{"formula": "extra Mo atom in amorphous sp²-bonded BN", "case": "total cell charge +2, mean over cells of the lowest-energy site", "xc": "r²SCAN", "remark": "this method missed its lab check; the glass is a bond-switching model", "distance from Mo to its nearest atom [Å]": 2.05}